DFT results

Q: What does DFT (PBEsol) give for ZrTiTe3(010) surface in P21/m (slab thickness = 5.7 Å)?
A: The theoretical electronic band gap is 0.00 eV.

Task: estimate the hybrid DFT (HSE06) result for the (11-20) surface of SrAuBi in P63mc (7.2 Å film).
Answer: theoretical electronic band gap 0.20 eV

In the lab, PtTe (R-3m) shows a = 3.963, c = 19.983 Å (ZrCl type, monoclinic structure described in idealised rhombohedral symmetry, hexagonal axes).
Task: estimate the r2SCAN+rVV10 result for PtTe in R-3m.
Answer: cell length a 3.964 Å and lattice parameter c 20.22 Å

Q: What does HSE12s give for Y2FeC2(001) surface in C2/m (slab thickness = 16.9 Å)?
A: The theoretical electronic band gap is 0.00 eV.

Q: What does PET-OMat-S (machine-learned potential) give for Cr3Co in Cmcm?
A: The arithmetic mean of the Voigt and Reuss shear moduli is 88.31 GPa, the Hill-averaged Young's modulus is 222.6 GPa, the Poisson's ratio (Hill) is 0.260, the polycrystalline longitudinal sound velocity is 5.913 km s⁻¹, the shear sound speed (polycrystalline) is 3.366 km s⁻¹ and the Debye temperature derived from elastic moduli is 494.3 K.

Task: estimate the BEEF-vdW result for Pd5Ni(110) surface in P4/mmm (slab thickness = 5.8 Å) (remark: doubtful: it includes the strain energy of another functional's geometry).
Answer: surface energy γ 1.53 J/m²

Task: estimate the MACE-MPA-0 (machine-learned potential) result for La2RuFeSi4 in Amm2.
Answer: arithmetic mean of the Voigt and Reuss shear moduli 66.60 GPa, Hill-averaged Young's modulus 165.6 GPa, Poisson's ratio (Hill) 0.243, polycrystalline longitudinal sound velocity 5.693 km s⁻¹, shear sound speed (polycrystalline) 3.317 km s⁻¹ and Debye temperature derived from elastic moduli 412.3 K

Q: What does LAK give for an antimony-for-selenium substitution (Sb_Se) in ordered SnSe0.25Te0.75 in P2/c (1 of 4 replaced)?
A: The theoretical ε(lowest unoccupied) − ε(highest occupied) is 0.000 eV.

Q: What does DFT (PBEsol) give for Hf4O in Fdd2?
A: The formation energy is -1.13 eV per atom.

Q: What does rev-vdW-DF2 give for an indium-for-tin substitution (In_Sn) in La3Ag4Sn2Ge2 in C2/m (1 of 6 replaced) (remark: doubtful: it includes the strain energy of another functional's geometry)?
A: The substitution energy E_sub is 0.29 eV.

Q: What does SevenNet-l3i5 (machine-learned potential) give for Ta5Nb5C2N3 in P3m1?
A: The arithmetic mean of the Voigt and Reuss shear moduli is 87.52 GPa, the Hill-averaged Young's modulus is 234.7 GPa, the elastic constant C11 is 355.1 GPa, the elastic constant C12 is 148.1 GPa, the elastic constant C13 is 201.4 GPa and the elastic constant C33 is 422.8 GPa.

Q: What does vdW-DF-cx give for Y2IrSi2(010) surface in C2/m (slab thickness = 8.3 Å) (remark: doubtful: it includes the strain energy of another functional's geometry)?
A: The surface energy γ is 2.09 J/m².